Q: What does r2SCAN on r2SCAN+rVV10 geometries give for a Pca2_1 ZrO$_{2}$ (100) slab in vacuum (6 cation layers) (polar axis along c, 1×2 supercell, clean surfaces, 2 Lu substituting for Zr in the second cation layer, 1 O vacancy, both per 51 Å² supercell) (remark: not checked against measurements; the doped film is only metastable)?
A: The solution energy of lutetium for host + bixbyite Lu$_{2}$O$_{3}$ → Lu-doped host + monoclinic ZrO$_{2}$ is 0.496 eV per Lu and the E$_{vac}$ offset change vs. undoped film (dopant-side face − far face) is -0.34 eV.

Task: estimate the one-shot HSE06 on r2SCAN+rVV10 orbitals and geometries result for a (0001)-cut slab of B4 (wurtzite, P63mc) AlN with 7 cationic layers and vacuum on both sides (2×2 cell, 3 OH⁻ on the positive face and 3 H⁺ on the negative face, 1 Lu substituting Al per 33 Å² cell, dopants in the outermost cation layer of the positive face) (remark: not checked against measurements; includes a lasting rearrangement of the host).
Answer: solution energy (taking up rock-salt LuN and giving off wurtzite AlN) -1.074 eV per Lu

Task: estimate the PBEsol on r2SCAN+rVV10 geometries result for a free-standing (001) film of 6 cation layers cut from monoclinic (P21/c) HfO2 (2×1 cell, bare, doped with 2 Lu for Hf and 1 O vacancy per 53 Å² cell, dopants in the second cation layer) (remark: not checked against measurements; includes a move of the O vacancy to the surface).
Answer: solution energy of lutetium for host + bixbyite Lu$_{2}$O$_{3}$ → Lu-doped host + monoclinic HfO$_{2}$ 0.270 eV per Lu and E$_{vac}$ offset change vs. undoped film (dopant-side face − far face) -1.01 eV